DFT results

compound  symmetry  method  result
MnSn2  I4/mcm  r2SCAN meta-GGA  orbital-resolved DOS at EF for Mn 3d (eV⁻¹ per Mn atom) 0.45; orbital-resolved DOS at EF for Sn 5s (eV⁻¹ per Sn atom) 0.037; orbital-resolved DOS at EF for Sn 5p (eV⁻¹ per Sn atom) 0.24
Ba1 Cu1 La2 S4  Cmcm, no. 63  r2SCAN+rVV10  orbital-resolved DOS at EF for Ba 5d (eV⁻¹ per Ba atom) 0.13; orbital-resolved DOS at EF for La 5d (eV⁻¹ per La atom) 0.64; orbital-resolved DOS at EF for La 4f (eV⁻¹ per La atom) 0.086; orbital-resolved DOS at EF for Cu 3d (eV⁻¹ per Cu atom) 0.055; orbital-resolved DOS at EF for S 3p (eV⁻¹ per S atom) 0.045